Computed values

r2SCAN+D3(BJ)-ATM run on CsScS2O8 (space group P-3m1) finished: energy of formation = -2.3 eV per atom [expt.: CsScS2O8 (trigonal, anhydrous alum type, P321): formation enthalpy -619.4 kcal/mol, or -2.238 eV/atom (298 K, solution calorimetry)]
LDA run on WAlO4 (space group Cmmm), (001) in-plane biaxial strain of +2% finished: density of states within about 0.2 eV of the Fermi level = 0.226 states/eV per atom, energy relative to the unstrained cell = 12.40 meV/atom, mean in-plane stress, positive in tension = 10.35 GPa
MACE-MPA-0 (machine-learned potential) run on ZrSn6 (space group Fm-3m) (remark: without LO-TO splitting) finished: top optical phonon = 151 cm⁻¹
PBEsol run on Cu2SnSiO6 (space group Pmm2), strained +1.5% in shear between [100] and [010] (remark: not the ground state; doubtful: it relaxed to a cell whose proportions differ from the given one's by over 8%; without LO-TO splitting) finished: top optical phonon = 891 cm⁻¹
BEEF-vdW run on ordered Hf0.5Zr0.5O2 (space group Pc) finished: energy of formation = -3.5 eV per atom
PET-MAD-S 1.6 (machine-learned potential) run on SrYF5 (space group P-1) finished: shear modulus (Hill average) = 28.50 GPa, Young's modulus (Hill average) = 72.38 GPa, Poisson's ratio (Hill average) = 0.270, longitudinal speed of sound in a polycrystal = 4.856 km/s, transverse speed of sound in a polycrystal = 2.727 km/s, elastic Debye temperature = 352.7 K
r2SCAN run on NaFeO6Cl (space group P312) finished: energy of formation = -0.5 eV per atom
r2SCAN+rVV10 run on SnC2N2O2 (space group P-1) finished: density = 3.196 g/cm³, mean distance to the nearest neighbour = 1.337 Å, lattice constant a = 4.143 Å, lattice constant b = 5.321 Å, lattice constant c = 9.694 Å, mean distance from the O site to its first shell of neighbours = 1.200 Å